formula; space group; functional; result
Ba3Be2O5; P21/c; DFT (r2SCAN); "zz component of the Be electric-field-gradient tensor in its principal axis system 1.24 ×10²¹ V/m²; EFG asymmetry parameter η at the Be site 0.28; Be NQCC (absolute value) 1.58 MHz; frequency of the uppermost Be NQR line 0.800 MHz"
Co5Ga4Al; P4/mmm; DFT (r2SCAN); "zz component of the Al electric-field-gradient tensor in its principal axis system 0.58 ×10²¹ V/m²; EFG asymmetry parameter η at the Al site 0.00; Al NQCC (absolute value) 2.04 MHz; frequency of the uppermost Al NQR line 0.612 MHz"
YMoGe; Pnma; DFT (r2SCAN); "zz component of the Ge electric-field-gradient tensor in its principal axis system -1.42 ×10²¹ V/m²; EFG asymmetry parameter η at the Ge site 0.79; Ge NQCC (absolute value) 6.74 MHz; frequency of the uppermost Ge NQR line 1.06 MHz"
Mg7Au2Sn; I4/mmm; DFT (r2SCAN); "zz component of the Sn electric-field-gradient tensor in its principal axis system -2.39 ×10²¹ V/m²; EFG asymmetry parameter η at the Sn site 0.00"
Cd3TeO6; R-3; DFT (r2SCAN); "zz component of the Cd electric-field-gradient tensor in its principal axis system -4.38 ×10²¹ V/m²; EFG asymmetry parameter η at the Cd site 0.84"
K3Li2ZnF8; C2/m; DFT (r2SCAN); "zz component of the Li electric-field-gradient tensor in its principal axis system 0.099 ×10²¹ V/m²; EFG asymmetry parameter η at the Li site 0.38; Li NQCC (absolute value) 0.096 MHz; frequency of the uppermost Li NQR line 0.049 MHz; zz component of the Zn electric-field-gradient tensor in its principal axis system 2.09 ×10²¹ V/m²; EFG asymmetry parameter η at the Zn site 0.83"
Y3CuGa2; Pnma; DFT (r2SCAN); "zz component of the Cu electric-field-gradient tensor in its principal axis system 7.10 ×10²¹ V/m²; EFG asymmetry parameter η at the Cu site 0.17; Cu NQCC (absolute value) 37.8 MHz; frequency of the uppermost Cu NQR line 19.0 MHz"
VRhPd2; Pmmn; DFT (r2SCAN); "zz component of the V electric-field-gradient tensor in its principal axis system -1.08 ×10²¹ V/m²; EFG asymmetry parameter η at the V site 0.57; V NQCC (absolute value) 1.36 MHz; frequency of the uppermost V NQR line 0.282 MHz; zz component of the Rh electric-field-gradient tensor in its principal axis system -4.19 ×10²¹ V/m²; EFG asymmetry parameter η at the Rh site 0.73"
Sr5CaTe6; C2/m; r²SCAN+rVV10; "zz component of the Ca electric-field-gradient tensor in its principal axis system -0.045 ×10²¹ V/m²; EFG asymmetry parameter η at the Ca site 0.48; Ca NQCC (absolute value) 0.044 MHz; frequency of the uppermost Ca NQR line 0.009 MHz"
NaTlNpCl6; P-31c; r²SCAN+U; "zz component of the Na electric-field-gradient tensor in its principal axis system 0.131 ×10²¹ V/m²; EFG asymmetry parameter η at the Na site 0.00; Na NQCC (absolute value) 0.330 MHz; frequency of the uppermost Na NQR line 0.165 MHz; zz component of the Tl electric-field-gradient tensor in its principal axis system -1.08 ×10²¹ V/m²; EFG asymmetry parameter η at the Tl site 0.00"
BaY2Ge3O10; P2_1/m; DFT (r2SCAN); "zz component of the Ba electric-field-gradient tensor in its principal axis system 14.3 ×10²¹ V/m²; EFG asymmetry parameter η at the Ba site 0.52; Ba NQCC (absolute value) 81.6 MHz; frequency of the uppermost Ba NQR line 42.6 MHz; zz component of the Y electric-field-gradient tensor in its principal axis system 7.40 ×10²¹ V/m²; EFG asymmetry parameter η at the Y site 0.66"
TcC5O5Br; Pnma; r²SCAN+rVV10; "zz component of the Tc electric-field-gradient tensor in its principal axis system 7.91 ×10²¹ V/m²; EFG asymmetry parameter η at the Tc site 0.04; Tc NQCC (absolute value) 24.7 MHz; frequency of the uppermost Tc NQR line 4.11 MHz; zz component of the Br electric-field-gradient tensor in its principal axis system 38.9 ×10²¹ V/m²; EFG asymmetry parameter η at the Br site 0.10"
ordered RbI0.8Br0.2; Immm; r²SCAN+rVV10; "zz component of the Br electric-field-gradient tensor in its principal axis system -1.47 ×10²¹ V/m²; EFG asymmetry parameter η at the Br site 0.28; Br NQCC (absolute value) 11.0 MHz; frequency of the uppermost Br NQR line 5.56 MHz"
ThRuSi3; I4mm; DFT (r2SCAN); "zz component of the Th electric-field-gradient tensor in its principal axis system 6.21 ×10²¹ V/m²; EFG asymmetry parameter η at the Th site 0.00; Th NQCC (absolute value) 467 MHz; frequency of the uppermost Th NQR line 140 MHz; zz component of the Ru electric-field-gradient tensor in its principal axis system -5.36 ×10²¹ V/m²; EFG asymmetry parameter η at the Ru site 0.00"
TlInF6; P-31c; DFT (r2SCAN); "zz component of the Tl electric-field-gradient tensor in its principal axis system -5.15 ×10²¹ V/m²; EFG asymmetry parameter η at the Tl site 0.00; zz component of the In electric-field-gradient tensor in its principal axis system -2.52 ×10²¹ V/m²; EFG asymmetry parameter η at the In site 0.00; In NQCC (absolute value) 47.1 MHz; frequency of the uppermost In NQR line 7.85 MHz"
Li2TlNp3Se6; C2/m; r²SCAN+rVV10; "zz component of the Li electric-field-gradient tensor in its principal axis system 0.016 ×10²¹ V/m²; EFG asymmetry parameter η at the Li site 0.45; Li NQCC (absolute value) 0.015 MHz; frequency of the uppermost Li NQR line 0.008 MHz; zz component of the Tl electric-field-gradient tensor in its principal axis system -2.18 ×10²¹ V/m²; EFG asymmetry parameter η at the Tl site 0.03"